First-principles data

Gd₃In₃Pd₂Rh₄ in Imm2 was studied in GGA-PBEsol, where its average volume per atom equals 18 A^3/atom.
Within r²SCAN, NbSe₄Y in C2/c (remark: without LO-TO splitting) is found to have a highest-frequency Γ mode without LO–TO splitting of 281 cm-1.
Within GGA-PBEsol, Nb₃Pd in Pm3̄n is found to have an electronic DOS in a window of about ±0.4 eV centered on the Fermi energy of 1.106 states/eV per atom, a G_VRH of 76.10 GPa, an isotropic Young's modulus in the Voigt–Reuss–Hill (VRH) scheme of 202.9 GPa, an elastic constant C11 of 367.8 GPa, an elastic constant C12 of 120.0 GPa and an elastic constant C44 of 54.30 GPa.
Within GGA-PBEsol, Ca₃F₂Si in Cmcm (remark: doubtful) is found to have an orientationally averaged electronic relative permittivity ε_r,∞ of 9.865 and a n_avg (long-wavelength limit, mean over directions) of 3.141.